## orthorhombic NaPa3O8 (#65)
DFT (r2SCAN) results
clamped-ion dielectric permittivity ε(∞): 5.17

## hexagonal HfBe2 (#194)
DFT-PBEsol results
Allen–Dynes logarithmic average frequency: 25.3 meV
electron–phonon coupling constant times mean square phonon energy: 392 meV²

## orthorhombic KCuO2 (potassium cuprate(III)) (#63), temperature: 300
Boltzmann equation in PET-OMAD (on a structure that the potential relaxed and DFT didn't) results
phonon mean-free-path at a normalised accumulated thermal conductivity of 0.5 at 300 K (Peierls–Boltzmann equation, ML interatomic potential): 6.4 nm

## tetragonal InTe (I4/mcm)
r2SCAN+rVV10 results
E_form: -0.37 eV atom⁻¹
lab value: formation enthalpy = -17.2 kcal/mol (298 K)

## NiAuSn2 (P-3m1)
DFT (r2SCAN) results
electrical resistivity of a square nanowire 8 nm wide at 300 K (r2SCAN): 20.4 μΩ·cm

## orthorhombic Ru3Al2B2 (#65)
DFT (r2SCAN) results
volume: 11.1 Å³/atom

## rhombohedral CaC2O2N2 (calcium cyanate) (#161)
hybrid DFT (HSE06) results
volume: 11.2 Å³/atom

## RbNa2Ag3P2 (R-3m)
optB86b-vdW results
E_form: -0.31 eV atom⁻¹

## triclinic Ba3N2O2(OH)4 (#2)
HSE06+D3 results
calculated minimum direct energy gap: 4.62 eV
density: 4.50 g/cm^3
formation energy ΔEcp relative to the most competing phases: 90 meV atom⁻¹

## orthorhombic PdO2 (palladium(IV) oxide) (#58)
r2SCAN+rVV10 results
E_form: -0.51 eV atom⁻¹

## AgHg2AsBr2 (Pna21)
DFT (r2SCAN) results
E_form: -0.35 eV atom⁻¹

## SrPbB8O14 (Pm)
DFT (r2SCAN) results
E_form: -2.62 eV atom⁻¹

## hexagonal Na2Be2AsP (#187), temperature: 300
Boltzmann equation in r2SCAN results
r2SCAN BTE lattice thermal conductivity at 300 K, averaged over x, y and z: 10.13 W/(m K)
r2SCAN phonon thermal conductivity κph in the direction of poorest heat conduction at 300 K: 2.14 W/(m K)
κL,max/κL,min (r2SCAN, 300 K): 6.6
mean relative phonon linewidth at 300 K (r2SCAN): 1.3 %
off-diagonal fraction κOD/κL at 300 K (BTE, r2SCAN): 1 %

## rhombohedral perovskite cesium triiodogermanate
r2SCAN+rVV10 with independent particles and r2SCAN+rVV10's gap results
high-frequency dielectric constant ε∞ in the independent-particle approximation: 7.30
polarization anisotropy of the absorption onset: 0.27 eV

## tetragonal LaNi2 (#141)
DFT (r2SCAN) results
remark: the magnetic order is undecided
net spin moment: 0.07 μ_B/atom

## FeRuP8 (C2)
DFT (r2SCAN) results
volume: 14.8 Å³/atom